Calculated properties

r2SCAN+rVV10 run on Al(111) on top of LaB6(111) finished: work of separation = 1.37 J/m², shortest distance across = 2.26 Å, contact potential = 0.246 eV
r2SCAN+rVV10 with HSE06 band edges run on MoTeS on WSi2N4 (remark: this method failed a lab check: barrier for holes) finished: hole barrier from the lower sheet into the upper = 0.581 eV